Calculated properties

When W3TiS7Se in P3m1 is calculated with rev-vdW-DF2, the calculated energy band gap is 0.00 eV.
When SrAgSF in P4/nmm (uniaxial [001] strain of -2.4%) is calculated with LDA, the calculated energy band gap is 1.13 eV.
We ran TPSS on TaSbSe5 in Pm and found that its calculated energy band gap is 0.00 eV.
When Ga7As3Sb4 in Cm (in the unit cell of In7As3Sb4) is calculated with r2SCAN, the calculated energy band gap is 0.00 eV.